compound & space group & theory & result \\
\hline
monoclinic (NH4)2NbOF5 & C2/c & r²SCAN+rVV10 & N 2p orbital occupancy per atom 4.2; mean energy of the filled nitrogen 2p states measured from the valence band edge -5.84 eV; H 1s orbital occupancy per atom 0.4; mean energy of the filled hydrogen 1s states measured from the valence band edge -5.94 eV; Nb 4d orbital occupancy per atom 2.3; mean energy of the filled niobium 4d states measured from the valence band edge -3.03 eV \\
tetragonal WNi9In2 & P4/mmm & DFT-r2SCAN & In 5p orbital occupancy per atom 2.5; band center ε_5p − EF of occupied In states -4.13 eV \\
orthorhombic barium zinc fluoride (BaZnF4) & Cmc21 & DFT-r2SCAN & Ba 5p orbital occupancy per atom 5.9; mean energy of the filled barium 5p states measured from the valence band edge -9.38 eV; Zn 3d orbital occupancy per atom 10; mean energy of the filled zinc 3d states measured from the valence band edge -2.98 eV; F 2p orbital occupancy per atom 5.8; mean energy of the filled fluorine 2p states measured from the valence band edge -2.31 eV \\
monoclinic SrSnV2O8 & C2/c & DFT-r2SCAN & O 2p orbital occupancy per atom 4.9; mean energy of the filled oxygen 2p states measured from the valence band edge -1.81 eV \\
cubic Y2PtZn & Fm-3m & DFT-r2SCAN & Y 4d orbital occupancy per atom 2.3; band center ε_4d − EF of occupied Y states -2.39 eV; Pt 5d orbital occupancy per atom 9.0; band center ε_5d − EF of occupied Pt states -3.47 eV; Zn 3d orbital occupancy per atom 9.9; band center ε_3d − EF of occupied Zn states -7.49 eV \\
monoclinic Ba3Ag4Sn2 & C2/m & DFT-r2SCAN & Ba 5p orbital occupancy per atom 6.0; band center ε_5p − EF of occupied Ba states -13.82 eV; Ag 4d orbital occupancy per atom 9.9; band center ε_4d − EF of occupied Ag states -4.68 eV; Sn 5s orbital occupancy per atom 1.7; band center ε_5s − EF of occupied Sn states -6.90 eV \\
tetragonal Sc5IrPt2In2 & P4/mbm & DFT-r2SCAN & In 5s orbital occupancy per atom 1.3; band center ε_5s − EF of occupied In states -5.65 eV; In 5p orbital occupancy per atom 2.5; band center ε_5p − EF of occupied In states -2.55 eV \\
ZrPd15In4 & P4/mmm & DFT-r2SCAN & Zr 4d orbital occupancy per atom 2.8; band center ε_4d − EF of occupied Zr states -2.99 eV; Pd 4d orbital occupancy per atom 9.3; band center ε_4d − EF of occupied Pd states -2.56 eV; In 5s orbital occupancy per atom 1.1; band center ε_5s − EF of occupied In states -5.83 eV \\